DFT results

At the r2SCAN+rVV10 level, a substrate-free Hf0.5Zr0.5O2 film 8 cation layers thick, cut parallel to the (110) plane of the monoclinic P21/c crystal (hafnium and zirconium occupying alternate planes, 3 H2O added to each face of the 38 Å² cell) (remark: not checked against measurements; sensitive to the arrangement of H) shows a mean cation–anion bond length in cation layer 1 (numbered from the higher-vacuum-level side) of 2.133 angstrom, a mean cation–anion bond length in cation layer 2 (numbered from the higher-vacuum-level side) of 2.134 angstrom, a mean cation–anion bond length in cation layer 3 (numbered from the higher-vacuum-level side) of 2.136 angstrom, a mean cation–anion bond length in cation layer 4 (numbered from the higher-vacuum-level side) of 2.136 angstrom, a mean cation–anion bond length in cation layer 5 (numbered from the higher-vacuum-level side) of 2.136 angstrom and a mean cation–anion bond length in cation layer 6 (numbered from the higher-vacuum-level side) of 2.136 angstrom.

According to LAK with a full core hole on r2SCAN geometries, an O atom (of a hydroxyl; neighbours In at 2.12 Å (which has 6 O), In at 2.14 Å (6 O); H at 0.980 Å; 0.98 Å from the defect) at interstitial H (charge +1; as a hydroxyl; nearest metals Ga at 2.5 Å, Ga at 2.5 Å, In at 2.7 Å, In at 2.7 Å and In at 3.0 Å) in amorphous InGaZnO4 (cooled at 3 K/ps) (remark: such values missed their lab check; a learned potential made the glass) has an E_onset(with defect) − E_onset(without defect) for the same atom's O K-edge absorption of 2.48 eV and an E_centroid(with defect) − E_centroid(without defect) for the same atom's O K-edge absorption of 1.34 eV.

According to r2SCAN+rVV10, the etch step (*Si)2(*SiH)SiH + I(g) → (*Si)2(*SiH)Si• + HI(g) (I• taking H) on hydrogen-passivated Si(100)-2×1 surface with one hydrogen atom on each dimer atom (simulation cell of 1.18 nm²) (remark: the saddle covers only part of the step) has a I-H distance at the transition state (a bond that the reaction forms) of 2.40 Å and a scissile Si–H bond length in the transition structure of 1.52 angstrom.

At the r2SCAN ΔSCF on r2SCAN+rVV10 geometries level, an O atom (in C9H17HfN2O3; bonded to C and O) of the adsorbed product of the step O-Hf(C5H5)(NMe2)2* + O3 → O-Hf(NMe2)2(C5H5O3)* (earlier: HfCp(NMe2)3 binds at O-H and loses NMe2 as HNMe2) on α-cristobalite SiO2(101) slab with single (Q3) silanols at a coverage of 4.9 nm⁻² (adsorbate coverage of 0.61 per nm²) (remark: its lab check passed, but had no case like this; the product may have lower forms) shows an initial-state contribution to the O 1s core-level shift relative to the substrate peak of 1.51 eV.

According to PBEsol at r2SCAN's lattice, a substitutional Mg impurity next to a substitutional N impurity in diamond (C) (charge +1, C3v symmetry, atom: the defect's N, with 3 C and 1 Mg as neighbours) has an Einstein wavenumber ν̃_E in the stiffest direction with the remaining atoms held fixed of 941 cm^-1.

At the r2SCAN molecular dynamics level, one impact of a neutral 5 eV F atom on pristine monoclinic HfO2(-111) (incident along the normal, aimed at a point 0.1 Å from the highest Hf atom, on a line that passes 1.69 Å from O at the top and 0.10 Å from Hf 0.9 Å below the top, slab at 0 K, depths below the host's highest atom, negative above it) (remark: the total energy wasn't well conserved; one trajectory, not a mean) shows a kinetic energy of the projectile at t = 1.2 fs of 5.18 eV, a kinetic energy of the projectile at t = 9.9 fs of 5.33 eV, a kinetic energy of the projectile at t = 18.3 fs of 5.86 eV, a kinetic energy of the projectile at t = 26.2 fs of 6.64 eV, a kinetic energy of the projectile at t = 34.9 fs of 0.37 eV and a kinetic energy of the projectile at t = 38.9 fs of 1.87 eV.

According to RPBE on r2SCAN geometries, shear displacement by [001] across the (110) plane in AlIr in #221 (remark: not checked against measurements; the true top may lie between two points) has a γ_usf, relaxed parallel as well as perpendicular to the slip plane of 663 mJ/m².

At the LDA level, HfO2:Al (12.5 cat%) in the monoclinic P21/c phase with compensating V_O on 3.12% of sites (on a (001) polar-phase template at 0% epitaxial strain, in its own energetically favored orientation, one Hf28Al4O62 quasirandom configuration) (remark: not checked against measurements) shows a shortest lattice parameter of the pseudocubic cell of 4.937 angstrom, a length of the middle pseudocubic axis of 5.133 angstrom and a max(apc, bpc, cpc) of 5.182 angstrom.

According to r²SCAN, interstitial Fe in β-Si3N4 in P63/m (net spin 3 μB at charge -1 and 2 μB at charge -2, in a metastable form at charge -2) (remark: such energies were too low in their lab check) has a classical (Franck-Condon) emission energy for radiative electron capture at charge -1 of 0.11 eV, a vertical photoionisation energy for electron release from charge state -2 of 1.59 eV, a vertical PL energy, valence band hole captured by the defect at q = -2 of 3.40 eV and a vertical valence-band-to-defect transition energy, initial charge -1 of 4.88 eV.

At the harmonic transition-state theory on RPBE//rev-vdW-DF2 level, the reaction Mo((CH3)3CN)2(C2H5)Cl* → Mo((CH3)3CN)2(C2H4)Cl* + H* on Mo(110) shows a log10 of the reverse reaction rate per site in s⁻¹ at unit coverages and 300 °C of 3.3.

According to RPBE//rev-vdW-DF2, the reaction Ru(C6H6)(chd)(g) + 12 O2(g) → Ru(s) + 12 CO2(g) + 7 H2(g) (chd: 1,3-cyclohexadiene) (remark: this method missed its lab check, putting depositions too far uphill) has a ΔE_elec of reaction of -47.76 eV, a free energy of reaction, ΔGr, at 200 °C and a partial pressure of 1 bar for each gas of -51.89 eV, a free energy of reaction, ΔGr, at 300 °C and a partial pressure of 1 bar for each gas of -52.57 eV and a free energy of reaction, ΔGr, at 400 °C and a partial pressure of 1 bar for each gas of -53.27 eV.

At the ωB97X-D3(BJ) level, gaseous InH2(tBu)⁺ (doublet, cation of: (tert-butyl)dihydridoindium) shows a zero-point energy of 3.594 eV.